Calculated properties

Calculations on LuTlSSe (P-6m2) with DFT-r2SCAN yield a heat of formation of -1.6 eV atom⁻¹.
With RPA@r2SCAN, we obtain for YNbO4 (Cmmm) a heat of formation of -3.2 eV atom⁻¹.
Calculations on IrNiGeSi (#31) with DFT-r2SCAN yield a heat of formation of -0.5 eV atom⁻¹.
Calculations on MgCd2SbClI2 (#6) with DFT-PBEsol yield a heat of formation of -0.7 eV atom⁻¹.
With BLYP, we obtain for TiMoRu3Co3 (#115) a heat of formation of -0.1 eV atom⁻¹.
Calculations on 2H-TaTe2 with vdW-DF2 yield a heat of formation of -0.2 eV atom⁻¹.
Calculations on BaCu2SiS4 (#121) with MACE-MPA-0 (machine-learned potential) yield a heat of formation of -0.9 eV atom⁻¹.
Calculations on In2AsPSe8 (#1) with PET-MAD-S 1.6+D3(BJ) (machine-learned potential) yield a heat of formation of -0.3 eV atom⁻¹.
With PET-MAD-S 1.6 (machine-learned potential), we obtain for In5Ga2P3As4 (#160) a heat of formation of -0.4 eV atom⁻¹.
Calculations on TiWS3Se (#156) with optB88-vdW yield a heat of formation of -1.1 eV atom⁻¹.
With rVV10, we obtain for Al2SeS (P2/m) a heat of formation of -0.9 eV atom⁻¹.
Calculations on LiRuAs (#189) with DFT-PBEsol yield a heat of formation of -0.4 eV atom⁻¹.
With DFT-PBEsol, we obtain for HfZr3Ir4As4 (P-43m) a heat of formation of -0.9 eV atom⁻¹.
Calculations on La2RhGa (#38) with DFT-HSE06 (remark: doubtful: it includes the strain energy of another functional's geometry) yield a heat of formation of -0.8 eV atom⁻¹.
With DFT-PBEsol, we obtain for ordered CdGe0.5Si0.5As2 (#82) a heat of formation of -0.1 eV atom⁻¹.
With DFT-r2SCAN, we obtain for TaRhPt (#194) a heat of formation of -0.6 eV atom⁻¹.
Calculations on In3P2Sb (#156) with DFT-PBEsol yield a heat of formation of -0.1 eV atom⁻¹.
Calculations on Na2PtO2 (P-3m1) with DFT-PBEsol yield a heat of formation of -0.6 eV atom⁻¹.
With DFT-PBEsol, we obtain for Nb3As (#223) a heat of formation of -0.4 eV atom⁻¹.
With DFT-PBEsol, we obtain for Y4Se3O4 (Amm2) a heat of formation of -2.9 eV atom⁻¹.
With WC, we obtain for ordered Sr0.8Ba0.2S (#139) a heat of formation of -2.4 eV atom⁻¹.
Calculations on Pd2Ge (#129) with DFT (LDA) yield a heat of formation of -0.5 eV atom⁻¹.
Calculations on Sr2AuO2Br (#166) with BLYP yield a heat of formation of -2.2 eV atom⁻¹.
Calculations on ordered Zr0.5Ti0.5S2Br2 (#5) with BEEF-vdW yield a heat of formation of -1.2 eV atom⁻¹.